When LaMg4Ir (No. 51) is calculated with r²SCAN, the colour CIELAB (L*) is 80, the colour CIELAB (a*) is 5, the colour CIELAB (b*) is 5 and the colour CIELAB (C*) is 7.